## CuAsPCl (P3m1)
LDA results
remark: doubtful: the gap is so narrow that the bands may be inverted
electron effective mass: 0.20 m₀

## Rb2Se3 (Cmc21), uniaxial strain ε = -2.25% along [010]
PBEsol results
electron effective mass: 0.48 m₀

## Ge2SSe (P21/m), (001) biaxial strain, ε∥ = +3.6%, ε⊥ = 0
PW91 results
electron effective mass: 0.29 m₀

## Sc5In2N7 (R-3m), +0.75% biaxial strain in the (0001) plane
r²SCAN results
electron effective mass: 0.54 m₀

## LiScO2 (P41212)
PBEsol results
electron effective mass: 0.61 m₀

## GaTaO4 (Pmc21)
PBE results
electron effective mass: 0.78 m₀

## cubic CaTiO3 (Pm-3m)
rSCAN results
electron effective mass: 0.59 m₀

## RbBSe3 (P21/c), +1.6% biaxial strain in the (100) plane, other dimensions held
PBEsol results
electron effective mass: 0.88 m₀

## GaAl7As4Sb4 (Cm), +3% (100) biaxial strain
MS2 results
electron effective mass: 0.14 m₀

## MgCd2ZnO4 (Pm)
PBEsol results
electron effective mass: 0.14 m₀

## cubic NaTaO3, +1% (001) biaxial strain
r²SCAN results
remark: doubtful
electron effective mass: 0.43 m₀

## Cs3As (Fm-3m)
LDA results
electron effective mass: 0.36 m₀

## HfGe2SiO8 (Pmmm), uniaxial ε_[001] = +1.5%, ε⊥ = 0
PBEsol results
electron effective mass: 0.33 m₀

## LaNbO4 (P-4m2), on the lattice of YNbO4
r²SCAN results
electron effective mass: 0.76 m₀

## Ga2TiO5 (C2/c), +1.6% uniaxial strain along [010], other dimensions held
optB88-vdW results
electron effective mass: 1.17 m₀

## M-YNbO4, uniaxial strain ε = +2.25% along [001]
PBEsol results
remark: doubtful
electron effective mass: 1.39 m₀